We ran r²SCAN on Ta on the Mo site in AgCl6Mo in R-3 (1 in 4) and found that its lattice parameter a is 6.227 Å, its lattice parameter c is 17.19 Å, its mean dopant-site bond length (CN = 6) is 2.358 Å and its volumetric strain based on volume per atom is 1.840 %.

We ran PBEsol on a neutral Ge vacancy defect (next to 4 Ge) in CGe2 in P2_1 (24-atom cell, Ge-rich) and found that its ΔEf is 0.25 eV.